First-principles data

PET-MAD, by heating in classical dynamics gives V2H (P42/nnm) (temperature: 800) a transition temperature Ttr for the first symmetry change of the mean structure (uMLIP molecular dynamics) of 275 K.
PET-MAD, by heating in classical dynamics predicts that rhombohedral CaSnF₆ (#148) (temperature: 800) has a transition temperature Ttr for the first symmetry change of the mean structure (uMLIP molecular dynamics) of 325 K.